We ran r²SCAN on Ir2AuZn8 intermetallic (Cmmm, No. 65) and found that its electrons per atom (filled shells, Ir 5d) is 8.6, its band centre from the Fermi level (filled shells, Ir 5d) is -2.87 eV, its electrons per atom (filled shells, Au 5d) is 9.8, its band centre from the Fermi level (filled shells, Au 5d) is -5.41 eV, its electrons per atom (filled shells, Zn 3d) is 10 and its band centre from the Fermi level (filled shells, Zn 3d) is -7.56 eV.